Relaxed structures from a DFT study of these cases:
- Zr in place of one Cu atom in the top plane of the Cu(110) surface
- Zr in place of one Cu atom 1.2 Å below the Cu(110) surface
- Zr in place of one Cu atom 2.5 Å below the Cu(110) surface
- Zr in place of one Cu atom 3.7 Å below the Cu(110) surface

They can include metastable forms, forms that only their symmetry keeps from distorting, and reference structures, such as a clean host or a free molecule. Many lattices were held, and may come from another functional. Learned potentials proposed many of the starting structures, and made any amorphous part.

A slab (53 Cu and 1 Zr atoms), relaxed in rev-vdW-DF2 with the first 18 atoms held:
54
Lattice="7.6515 0 0 -2.5505 7.2139 0 0 0 23.7" pbc="T T F"
Cu 0 0 5.5
Cu 3.401 1.202 5.5
Cu -0.85 2.405 5.5
Cu 2.551 3.607 5.5
Cu -1.7 4.809 5.5
Cu 1.7 6.012 5.5
Cu 5.526 0.601 6.775
Cu 1.275 1.803 6.775
Cu 4.676 3.006 6.775
Cu 0.425 4.208 6.775
Cu 3.826 5.41 6.775
Cu -0.425 6.613 6.775
Cu 0 0 8.05
Cu 3.401 1.202 8.05
Cu -0.85 2.405 8.05
Cu 2.551 3.607 8.05
Cu -1.7 4.809 8.05
Cu 1.7 6.012 8.05
Cu 5.531 0.603 9.33
Cu 1.275 1.804 9.326
Cu 4.677 3.004 9.325
Cu 0.424 4.21 9.325
Cu 3.826 5.41 9.326
Cu -0.43 6.611 9.33
Cu 0 0 10.611
Cu 3.4 1.203 10.6
Cu 6.798 2.406 10.603
Cu 2.55 3.607 10.598
Cu -1.697 4.808 10.603
Cu 1.7 6.011 10.6
Cu 5.528 0.602 11.884
Cu 1.261 1.795 11.878
Cu 4.672 3.002 11.883
Cu 0.428 4.213 11.883
Cu 3.839 5.42 11.878
Cu -0.427 6.613 11.884
Cu 3.384 1.199 13.139
Cu -0.847 2.408 13.141
Cu 2.55 3.608 13.124
Cu 5.947 4.808 13.141
Cu 1.716 6.016 13.139
Cu 0 0.001 13.218
Cu 5.51 0.622 14.477
Cu 1.278 1.82 14.476
Cu 4.644 2.99 14.46
Cu 0.456 4.226 14.459
Cu 3.822 5.396 14.477
Cu -0.41 6.594 14.477
Cu 3.353 1.18 15.649
Cu -0.871 2.463 15.614
Cu 2.55 3.608 15.637
Cu -1.681 4.753 15.614
Cu 1.746 6.036 15.649
Zr 0 0.002 15.968

A slab (53 Cu and 1 Zr atoms), relaxed in rev-vdW-DF2 with the first 18 atoms held:
54
Lattice="7.6515 0 0 -2.5505 7.2139 0 0 0 23.7" pbc="T T F"
Cu 0 0 5.5
Cu 3.401 1.202 5.5
Cu -0.85 2.405 5.5
Cu 2.551 3.607 5.5
Cu -1.7 4.809 5.5
Cu 1.7 6.012 5.5
Cu 5.526 0.601 6.775
Cu 1.275 1.803 6.775
Cu 4.676 3.006 6.775
Cu 0.425 4.208 6.775
Cu 3.826 5.41 6.775
Cu -0.425 6.613 6.775
Cu 0 0 8.05
Cu 3.401 1.202 8.05
Cu -0.85 2.405 8.05
Cu 2.551 3.607 8.05
Cu -1.7 4.809 8.05
Cu 1.7 6.012 8.05
Cu 5.526 0.602 9.33
Cu 1.28 1.801 9.336
Cu 4.677 3.007 9.334
Cu 0.425 4.209 9.328
Cu 3.825 5.409 9.334
Cu -0.431 6.616 9.336
Cu 0.005 0 10.619
Cu 3.395 1.201 10.619
Cu -0.832 2.409 10.598
Cu 2.547 3.604 10.615
Cu -1.697 4.812 10.615
Cu 1.683 6.008 10.598
Cu 5.526 0.601 11.862
Cu 1.279 1.806 11.929
Cu 4.693 3 11.883
Cu 0.425 4.209 11.919
Cu 3.809 5.416 11.883
Cu -0.43 6.609 11.929
Cu 0.016 0.004 13.175
Cu 3.383 1.198 13.175
Cu -0.829 2.384 13.159
Cu 2.567 3.586 13.176
Cu 5.935 4.831 13.177
Cu 1.68 6.033 13.158
Cu 5.526 0.602 14.389
Cu 4.712 2.997 14.422
Cu 3.788 5.42 14.423
Cu 1.294 1.763 14.619
Cu -0.444 6.654 14.621
Zr 0.426 4.209 14.771
Cu 3.49 1.228 15.683
Cu 5.01 7.19 15.682
Cu 6.594 2.278 15.823
Cu 2.801 3.634 15.821
Cu 5.701 4.783 15.819
Cu 1.908 6.14 15.824

A slab (53 Cu and 1 Zr atoms), relaxed in rev-vdW-DF2 with the first 18 atoms held:
54
Lattice="7.6515 0 0 -2.5505 7.2139 0 0 0 23.7" pbc="T T F"
Cu 0 0 5.5
Cu 3.401 1.202 5.5
Cu -0.85 2.405 5.5
Cu 2.551 3.607 5.5
Cu -1.7 4.809 5.5
Cu 1.7 6.012 5.5
Cu 5.526 0.601 6.775
Cu 1.275 1.803 6.775
Cu 4.676 3.006 6.775
Cu 0.425 4.208 6.775
Cu 3.826 5.41 6.775
Cu -0.425 6.613 6.775
Cu 0 0 8.05
Cu 3.401 1.202 8.05
Cu -0.85 2.405 8.05
Cu 2.551 3.607 8.05
Cu -1.7 4.809 8.05
Cu 1.7 6.012 8.05
Cu 5.52 0.605 9.328
Cu 1.261 1.802 9.315
Cu 4.684 3.005 9.341
Cu 0.418 4.208 9.341
Cu 3.84 5.411 9.315
Cu -0.419 6.609 9.327
Cu 0 0 10.577
Cu 3.38 1.209 10.595
Cu -0.847 2.395 10.639
Cu 2.551 3.607 10.578
Cu 5.947 4.817 10.639
Cu 1.723 6.004 10.595
Cu 5.453 0.614 11.886
Cu 1.318 1.86 11.882
Cu 4.647 2.993 11.913
Cu 0.455 4.219 11.912
Cu 3.783 5.352 11.885
Cu -0.351 6.597 11.882
Cu 3.369 1.194 13.216
Cu 6.775 2.455 13.175
Cu 2.549 3.605 13.22
Cu -1.67 4.755 13.175
Cu 1.727 6.016 13.216
Zr -2.546 7.212 13.287
Cu 4.647 2.991 14.539
Cu 0.454 4.221 14.545
Cu 5.433 0.6 14.612
Cu 1.332 1.864 14.608
Cu 3.769 5.348 14.599
Cu -0.33 6.612 14.622
Cu 6.803 2.388 15.639
Cu 5.945 4.824 15.638
Cu 3.391 1.223 15.784
Cu 2.553 3.607 15.801
Cu 1.718 5.991 15.784
Cu 5.097 7.212 15.853

A slab (53 Cu and 1 Zr atoms), relaxed in rev-vdW-DF2 with the first 18 atoms held:
54
Lattice="7.6515 0 0 -2.5505 7.2139 0 0 0 23.7" pbc="T T F"
Cu 0 0 5.5
Cu 3.401 1.202 5.5
Cu -0.85 2.405 5.5
Cu 2.551 3.607 5.5
Cu -1.7 4.809 5.5
Cu 1.7 6.012 5.5
Cu 5.526 0.601 6.775
Cu 1.275 1.803 6.775
Cu 4.676 3.006 6.775
Cu 0.425 4.208 6.775
Cu 3.826 5.41 6.775
Cu -0.425 6.613 6.775
Cu 0 0 8.05
Cu 3.401 1.202 8.05
Cu -0.85 2.405 8.05
Cu 2.551 3.607 8.05
Cu -1.7 4.809 8.05
Cu 1.7 6.012 8.05
Cu 5.548 0.593 9.323
Cu 1.276 1.803 9.302
Cu 4.656 3.013 9.323
Cu 3.826 5.41 9.311
Cu 0.426 4.203 9.363
Cu -0.425 6.617 9.364
Cu 3.479 1.182 10.613
Cu 6.726 2.422 10.614
Cu 2.583 3.666 10.61
Cu 5.933 4.799 10.639
Cu 1.72 6.02 10.639
Cu 5.069 7.152 10.61
Cu 5.564 0.605 11.95
Cu 0.403 4.256 11.945
Cu 3.826 5.409 11.948
Cu -0.4 6.558 11.945
Zr 1.278 1.799 11.994
Cu 4.639 2.999 11.95
Cu 5.916 4.791 13.237
Cu 1.737 6.027 13.237
Cu 3.514 1.194 13.304
Cu 6.692 2.41 13.303
Cu 2.621 3.682 13.313
Cu 5.032 7.135 13.313
Cu 0.432 4.18 14.509
Cu -0.431 6.639 14.509
Cu 5.554 0.585 14.672
Cu 1.276 1.803 14.688
Cu 4.65 3.02 14.672
Cu 3.826 5.409 14.689
Cu -1.626 4.834 15.725
Cu 1.627 5.986 15.725
Cu 3.398 1.185 15.785
Cu -0.846 2.421 15.785
Cu 2.499 3.61 15.817
Cu -2.498 7.21 15.817
